Calculated properties

At the HSE12 level, PdNi2InSb [P3m1] (remark: without LO-TO splitting) shows a top optical phonon of 275 cm⁻¹.
At the DFT-HSE06 level, RbZnSb [P63/mmc] shows a mean electron mass of 0.10 electron masses.
At the DFT-r2SCAN level, Ca3La3Rh3PdPt2 [C2] shows a volume of 23 Å³ per atom.
At the PET-MAD-S 1.6 (machine-learned potential) level, MgZn2O3 [I-4m2] (-1.5% biaxial strain in the (110) plane) shows a mean lattice thermal conductivity at 300 K of 35.45 W/(m K), a lattice thermal conductivity across the c axis at 300 K of 39.55 W/(m K) and a mean lattice thermal conductivity at 300 K with a single isotope of each element of 38.56 W/(m K).
According to DFT-r2SCAN, AlNbO4 [I-4m2] has an energy of formation of -3.1 eV per atom.
According to DFT-r2SCAN, Ta2NbSi2 [P4/mbm] has a lowest optical phonon at the zone centre (negative if imaginary) of 65.50 cm⁻¹.
According to DFT-r2SCAN, Sr2AlGa3S4Se4 [Pm] has a volume of 26 Å³ per atom.
According to SevenNet-0 (machine-learned potential), CsCdBi [P4/nmm] (+1.8% shear strain between [100] and [001]) (remark: doubtful: it relaxed to a cell whose proportions differ from the given one's by over 8%; without LO-TO splitting) has a top optical phonon of 100 cm⁻¹.
According to DFT-HSE06, BeZnSe2 [Cm] has a calculated band gap of 3.5 eV.
At the DFT-HSE06 level, Sc2GaAlN4 [P4/mmm] shows a volume of 10 Å³ per atom.
At the BEEF-vdW level, Pb2Sb2O4BrCl [Amm2] (+1.6% uniaxial strain along [001], other dimensions held) shows an energy relative to the unstrained cell of 0.493 meV/atom and a uniaxial stress, positive in tension of 0.677 GPa.
At the DFT-r2SCAN level, YLaPdCu [F-43m] (on the lattice of YScPdCu) shows a density of states within about 0.2 eV of the Fermi level of 0.683 states/eV per atom, a mean Fermi velocity of 4.574 10⁵ m/s, a Drude plasma energy (mean over directions) of 5.190 eV and a resistivity times mean free path, ρλ (mean over directions) of 10.23 10⁻¹⁶ Ω m².
According to r2SCAN+rVV10, SnTe [Pnma] (at 1 GPa) (remark: without LO-TO splitting) has a top optical phonon of 148 cm⁻¹.
At the DFT-r2SCAN level, CsRbNa2Zr2O6 [Amm2] (remark: doubtful) shows a hole mass (harmonic mean over directions) of 1.843 m_e.
At the DD-RSH-CAM level, LuTaSe4 [P2/c] (-3% uniaxial strain along [010]) shows a calculated band gap of 1.2 eV.
At the DFT-r2SCAN level, AgBi3S6 [P-1] (+1.6% uniaxial strain along [010]) (remark: without LO-TO splitting) shows a top optical phonon of 316 cm⁻¹.
According to rSCAN, BeTe [Fm-3m] has a density of states within about 0.2 eV of the Fermi level of 0.273 states/eV per atom, a mean Fermi velocity of 6.820 10⁵ m/s and an energy relative to the zinc blende structure of 587.5 meV/atom.
At the DFT-HSE06 level, Ta4C3Si [Pmm2] shows a volume of 13 Å³ per atom.
According to DFT-PBEsol, LiRhSSe [R3m] (remark: without LO-TO splitting) has a top optical phonon of 301 cm⁻¹.
At the DFT-PBEsol level, Rb2LaScS4 [P-3m1] (on the lattice of Rb2YScS4) shows a static permittivity of 14.
At the DFT-PBEsol level, SrAuZnGa2 [I-4m2] shows a density of states within about 0.2 eV of the Fermi level of 0.430 states/eV per atom, a shear modulus (Hill average) of 24.94 GPa, a Young's modulus (Hill average) of 66.70 GPa, an elastic constant C11 of 110.2 GPa, an elastic constant C12 of 31.52 GPa and an elastic constant C13 of 57.38 GPa.
At the rVV10 level, TlTeH [P-1] shows a calculated band gap of 0.0 eV.
According to DFT-HSE06, Ag2GaAlSe4 [I-42m] has a mean electron mass of 0.14 electron masses.
According to DFT-PBEsol, ZnCd3Se4 [Amm2] has a highest zone-centre vibration of the computed cell of 207.4 cm⁻¹ and an energy of mixing from CdSe and ZnSe in the P42/mnm structure of 11.88 meV/atom.